1. monoclinic ZrO2 in #14, pair made of fluorine in an interstitial position and hydrogen in an interstitial position, charge -1, spin 1/2, about C1 symmetry, nucleus: Zr with 7 O at 2.06 to 2.28 Å, 3.34 Å from the atom with the most spin: DFT-HSE06 (remark: hardly checked against measurements for such a metal; this charge is never the stable one; much of the isotropic part may be the PAW potential's error; the isotropic part is numerically unsure by about 3 MHz; the orbital term is left out, and may be large; the isotropic part lacks core polarization) A(⁹¹Zr) principal value (smallest in magnitude) 5.21 MHz, ⁹¹Zr principal hyperfine coupling constant of intermediate magnitude 8.07 MHz, zirconium-91 principal hyperfine coupling (largest in magnitude) 9.10 MHz